tetragonal rutile tin dioxide, arsenic incorporated on the oxygen sublattice, charge +5, As relaxed off the site, like an interstitial beside a vacancy, no free-carrier scattering, 1e20 defects/cm³ by r²SCAN + T-matrix and Boltzmann transport (remark: this method missed its lab check on dopants that give free carriers; the defect's scattering is probably a little low; its structure depends on the supercell's size) -> mean phonon-defect scattering rate from the force-constant change alone (1.5 THz) 17 ns⁻¹, mean phonon-defect scattering rate from the force-constant change alone (2 THz) 120 ns⁻¹, mean phonon-defect scattering rate from the force-constant change alone (3 THz) 200 ns⁻¹, mean phonon-defect scattering rate from the force-constant change alone (4 THz) 200 ns⁻¹, mean phonon-defect scattering rate from the force-constant change alone (6 THz) 230 ns⁻¹, mean phonon-defect scattering rate from the force-constant change alone (8 THz) 240 ns⁻¹
amorphous Ga-Zn-O with Ga:Zn = 5:1, O atom (bonded to 3 Ga; 3.45 Å from the defect) at an O vacancy (charge +2; the missing O was bonded to 4 Ga; nearest metals Ga at 2.0 Å, Ga at 2.1 Å, Ga at 2.3 Å, Ga at 2.4 Å and Ga at 3.6 Å) by HSE06 on r²SCAN geometries (remark: such values missed their lab check; a learned potential made the glass) -> quadrupole coupling C_Q of ¹⁷O 5.60 MHz
hydroxylated anatase TiO2(001), with 4.7 terminal OH per nm², C atom (bonded to 2 H and 2 C; one of 2 alike) of intact adsorbed BuPO3H2, coverage 0.78 per nm² by r²SCAN+rVV10 (remark: the real surface's full reconstruction is left out) -> shortest bond length C-H 1.09 Å, longest bond length C-H 1.10 Å, shortest bond length C-C 1.52 Å, longest bond length C-C 1.53 Å, height above the adsorbate-free surface's top heavy atom 3.1 Å
a free-standing (001) film of 6 cation layers cut from antipolar orthorhombic (Pbca) Hf0.5Zr0.5O2, indexed on a 10.0 × 5.2 × 5.1 Å cell, Hf and Zr in alternate planes, with 2 H2O taken up on each face per 53 Å² cell by r²SCAN+rVV10 (remark: this method missed its lab check; the bare film is only metastable) -> energy change from the bare film (per H2O taken up, negative if favorable) -2.458 eV
SiO2 (amorphous, 4.1 surface OH per nm²), C atom (in a molecule with no bond to the surface; bonded to 3 H and N) of intact adsorbed MeNH2, coverage 0.69 per nm² by HSE06 ΔSCF on r²SCAN+rVV10 geometries (remark: its lab check passed, but had no case like this; one small patch, and a learned potential made the glass; the surface is metastable, as it has a lower form) -> core-level C 1s binding energy (from the vacuum level of the adsorbate-free surface, calibrated to one measured line) 291.76 eV
bixbyite indium oxide, palladium incorporated on the indium sublattice, on the In site with 6 O neighbours at a mean 2.18 Å, net spin 0 μB at charge +1 and 1 μB at charge 0 by DFT-r2SCAN (remark: one charge would lose its carrier to a band; from an extrapolated curve; such values missed their lab check) -> relaxation energy (charge 0, from the geometry of charge +1) 0.97 eV, Huang Rhys factor (charge 0, from the geometry of charge +1) 24
bare α-Al2O3(0001), surface O atom (bonded to 3 Al, and to B of the adsorbate; level with the adsorbate-free surface's top heavy atom) beside intact adsorbed BH3, coverage 0.73 per nm² by HSE06 ΔSCF on r²SCAN+rVV10 geometries (remark: its lab check passed, but had no case like this) -> core-level O 1s binding energy (from the vacuum level of the adsorbate-free surface, calibrated to one measured line) 536.79 eV, core-level O 1s binding-energy shift (relative to the substrate's own line) 1.55 eV
interstitial O near the interface of amorphous HfO2 on amorphous InGa3Zn2O8, 0.2 Å into the amorphous InGa3Zn2O8 from interface 1, bonded to 1 Hf + 1 O + 1 Zn at charge 0, bonded to 1 Hf + 1 In + 1 Zn at charge -2, Fermi level at the VBM of amorphous InGa3Zn2O8, against O2 molecules by DFT-r2SCAN (remark: one site in one model; not checked against measurements) -> formation energy (charge -1) 1.96 eV
gaseous PH2(OtBu), name: (tert-butoxy)phosphine by binary-encounter-Bethe (BEB) theory on Hartree-Fock orbitals with an ωB97M-V threshold (remark: this method missed its lab check) -> peak total electron-impact ionization cross section 15.5 Å²
amorphous In-Ga-O with In:Ga = 1:2, O atom (bonded to 2 In and 1 Ga at 1.87 to 2.15 Å), defect-free, quenched sample 8 by DFT-r2SCAN (remark: such values missed their lab check; a learned potential made the glass) -> quadrupole coupling C_Q of ¹⁷O 5.00 MHz, field-gradient asymmetry η 0.55
XeF2 adsorbed on aminated monoclinic HfO2(001), with 3.8 bridging NH2 and 3.8 bridging OH per nm², coverage 0.95 per nm², intact by r²SCAN+rVV10 (remark: the surface is metastable, as it has a lower form; at best metastable, as a reacted form is lower in r2SCAN+rVV10) -> net Bader charge on the adsorbate -0.04 e, vacuum level shift on adsorption -0.18 eV
titanium monosilicide (space group Pnma), vacancy-mediated migration of tungsten, on Ti's site, paired with a vacancy of Ti, axes b < c < a, rich limits set by the pure elements or spontaneous vacancies, ignoring other compounds by RPBE on r²SCAN geometries (remark: the same calculation in r2SCAN missed its lab check; diffusion in real samples may be far faster) -> activation energy of diffusion with equilibrium vacancies (Ti-rich) 6.62 eV, activation energy of diffusion with equilibrium vacancies (Si-rich) 5.15 eV